## rhombohedral Al2BaO6Pb in R32, at 4.5 GPa
PET-OMat-S+D3(BJ) (machine-learned potential) results
volume: 11.1 Å^3/atom

## RuSbS in P21/c, +1.5% uniaxial strain along [010], other dimensions held
DFT-PBEsol results
calculated bandgap: 0.90 eV